Computed values

r2SCAN+rVV10 gives orthorhombic C6H5AgN2S (P212121) an average atomic basin volume of silver from Bader analysis of 22.6 Å³, an average atomic basin volume of carbon from Bader analysis of 11.0 Å³, an average atomic basin volume of nitrogen from Bader analysis of 17.8 Å³, an average atomic basin volume of hydrogen from Bader analysis of 6.6 Å³ and an average atomic basin volume of sulfur from Bader analysis of 25.6 Å³.
r2SCAN gives tetragonal Hf$_{2}$ZrNbN (No. 123) an average atomic basin volume of hafnium from Bader analysis of 17.1 Å³, an average atomic basin volume of zirconium from Bader analysis of 16.1 Å³, an average atomic basin volume of niobium from Bader analysis of 26.9 Å³ and an average atomic basin volume of nitrogen from Bader analysis of 11.7 Å³.
r2SCAN gives FeGa2Se3S (P1) an average atomic basin volume of iron from Bader analysis of 14.5 Å³, an average atomic basin volume of gallium from Bader analysis of 14.1 Å³, an average atomic basin volume of selenium from Bader analysis of 31.4 Å³ and an average atomic basin volume of sulfur from Bader analysis of 28.4 Å³.
r2SCAN+U gives triclinic VO$_{2}$ (No. 1) an average atomic basin volume of vanadium from Bader analysis of 6.9 Å³ and an average atomic basin volume of oxygen from Bader analysis of 11.8 Å³.
r2SCAN+rVV10 predicts that rhombohedral K$_{4}$TlCe$_{3}$Se$_{8}$ (No. 166) has an average atomic basin volume of potassium from Bader analysis of 21.7 Å³, an average atomic basin volume of thallium from Bader analysis of 25.2 Å³, an average atomic basin volume of cerium from Bader analysis of 20.9 Å³ and an average atomic basin volume of selenium from Bader analysis of 39.2 Å³.
r2SCAN gives orthorhombic Cs$_{2}$TiO$_{2}$S (No. 63) an average atomic basin volume of cesium from Bader analysis of 33.0 Å³, an average atomic basin volume of titanium from Bader analysis of 8.3 Å³, an average atomic basin volume of oxygen from Bader analysis of 16.1 Å³ and an average atomic basin volume of sulfur from Bader analysis of 32.9 Å³.
r2SCAN predicts that monoclinic Cu$_{2}$ZrTe$_{2}$Se (No. 12) has an average atomic basin volume of copper from Bader analysis of 14.8 Å³, an average atomic basin volume of zirconium from Bader analysis of 14.6 Å³, an average atomic basin volume of tellurium from Bader analysis of 36.4 Å³ and an average atomic basin volume of selenium from Bader analysis of 30.5 Å³.
r2SCAN predicts that monoclinic La$_{3}$MgPt (No. 12) has an average atomic basin volume of lanthanum from Bader analysis of 29.4 Å³, an average atomic basin volume of magnesium from Bader analysis of 32.7 Å³ and an average atomic basin volume of platinum from Bader analysis of 31.9 Å³.
r2SCAN+rVV10 gives monoclinic Ca$_{4}$Te$_{3}$Br$_{2}$ (No. 12) an average atomic basin volume of calcium from Bader analysis of 14.6 Å³, an average atomic basin volume of tellurium from Bader analysis of 52.3 Å³ and an average atomic basin volume of bromine from Bader analysis of 40.7 Å³.
r2SCAN predicts that hexagonal Mg$_{2}$Ni has an average atomic basin volume of magnesium from Bader analysis of 7.9 Å³ and an average atomic basin volume of nickel from Bader analysis of 34.4 Å³.
r2SCAN predicts that orthorhombic Ta$_{3}$Cr$_{8}$Si$_{8}$ (No. 62) has an average atomic basin volume of tantalum from Bader analysis of 13.9 Å³, an average atomic basin volume of chromium from Bader analysis of 10.8 Å³ and an average atomic basin volume of silicon from Bader analysis of 15.3 Å³.
r2SCAN predicts that Pt6Zn5Ga (Immm) has an average atomic basin volume of platinum from Bader analysis of 18.3 Å³, an average atomic basin volume of zinc from Bader analysis of 10.2 Å³ and an average atomic basin volume of gallium from Bader analysis of 10.3 Å³.
r2SCAN+rVV10 gives rhombohedral Cs$_{4}$TlCe$_{3}$Se$_{8}$ (No. 166) an average atomic basin volume of cesium from Bader analysis of 38.4 Å³, an average atomic basin volume of thallium from Bader analysis of 26.1 Å³, an average atomic basin volume of cerium from Bader analysis of 21.1 Å³ and an average atomic basin volume of selenium from Bader analysis of 38.2 Å³.
r2SCAN predicts that SrIrGa4 (Pmma) has an average atomic basin volume of strontium from Bader analysis of 18.6 Å³, an average atomic basin volume of iridium from Bader analysis of 23.3 Å³ and an average atomic basin volume of gallium from Bader analysis of 18.7 Å³.
r2SCAN gives tetragonal CaRhCuSi2 (I-4m2, tetragonal) an average atomic basin volume of calcium from Bader analysis of 12.8 Å³, an average atomic basin volume of rhodium from Bader analysis of 20.8 Å³, an average atomic basin volume of copper from Bader analysis of 14.3 Å³ and an average atomic basin volume of silicon from Bader analysis of 17.0 Å³.
r2SCAN gives trigonal Sc$_{3}$Au$_{2}$In (No. 164) an average atomic basin volume of scandium from Bader analysis of 11.7 Å³, an average atomic basin volume of gold from Bader analysis of 30.7 Å³ and an average atomic basin volume of indium from Bader analysis of 24.7 Å³.